{"formula": "CsAgI2", "sg": "P4/nmm", "xc": "HSE06 hybrid DFT", "net spin moment [Bohr magnetons per atom]": 0.0}
{"formula": "Lu3Mg2CrS8", "sg": "R-3m", "xc": "r2SCAN meta-GGA", "heat of formation [eV atom⁻¹]": -1.9}
{"formula": "BaPdSn2Sb", "sg": "I4mm", "xc": "r2SCAN meta-GGA", "heat of formation [eV atom⁻¹]": -0.7}
{"formula": "Pb2MnReO6", "sg": "P2/c, no. 13", "xc": "r2SCAN+U", "volume per atom [Å^3/atom]": 13}
{"formula": "Mn2OCl2", "sg": "I4/mmm, no. 139", "xc": "r2SCAN+U", "net spin moment [Bohr magnetons per atom]": 0.0}
{"formula": "KNa2Cu3Te3", "sg": "P-6m2, no. 187", "xc": "r2SCAN+rVV10", "lowest zone-center optical phonon frequency [1/cm]": 36, "highest Γ-point phonon frequency including LO–TO splitting [1/cm]": 203}
{"formula": "Ba3GaSnH5", "sg": "R3m, no. 160", "xc": "DD-RSH-CAM with spin-orbit coupling", "calculated band-gap energy [eV]": 1.1}
{"formula": "LaSeI", "sg": "Pmmn, no. 59", "xc": "DFT (PBE)", "theoretical density [g/cm3]": 4.10, "energy above the convex hull of competing phases [meV per atom]": 5, "cohesive energy (E_coh) [eV atom⁻¹]": 4.54}